Computed values

Task: estimate the HSE result for a Nb substitutional on Pt (site 2 of 2) in a sheet of HfPt₃Se₈ (on 1 of 9 sublattice sites).
Answer: calculated maximum gap around the Fermi energy 0.676 eV and calculated energy of the lowest unoccupied state relative to the highest occupied state 0.000 eV

Q: What does HSE give for CaMgCu₄Si₂Se₆Te₂ in Cm?
A: The ρ_calc is 4.745 g cm⁻³, the average nearest-neighbor distance is 2.406 Å, the lattice constant a is 10.83 Å, the b-axis length is 8.528 Å, the cell length c is 8.377 Å and the cell angle beta (conventional cell) is 92.72 degrees.